Formula & Space group & Case & Method & Density of states within about 0.2 eV of the Fermi energy [states/eV per atom] \\
\hline
V$_{4}$C$_{2}$InSn & P$\bar{6}$m2 & in the V$_{4}$C$_{2}$SnGe lattice & SCAN+rVV10 & 0.591 \\